compound & space group & case & method & remark & mean atomic volume [Å3/atom] \\
\hline
Mn$_{2}$Mo$_{3}$Pt$_{2}$Ni$_{3}$ & P4/mmm & (110) in-plane biaxial strain of +2% & r2SCAN & doubtful & 13.9 \\
V$_{3}$S$_{2}$Te$_{4}$ & P3m1 & magnetic ordering: ferromagnetic & rev-vdW-DF2 & - & 22.5 \\